DFT results

According to DFT-PBEsol, SnLaLiP<sub>2</sub> (Pmmm, #47) has a compression modulus of 66 GPa.
At the GFN1-xTB (tight binding) level, ordered In<sub>0.6</sub>Al<sub>0.4</sub>P (Imm2, #44) shows a compression modulus of 69 GPa.